Computed values

crystal  system  functional  Wiberg bond order between calcium and the coordinated carboxyl oxygen  Wiberg index for the calcium–hydroxide bond  lowest Wiberg index between calcium and an aqua ligand  largest Wiberg index between calcium and any aqua ligand
[Ca(C4H4O6)(OH)(H2O)4]⁻(aq)  distorted octahedral, singlet, ligand bound by 1 carboxyl O, protonated at alcohol O ×2; ligand, in any protonation state: L-tartrate  ωB97M-V/SMD//B3LYP-D4 with no outer waters  0.07  0.11  0.05  0.06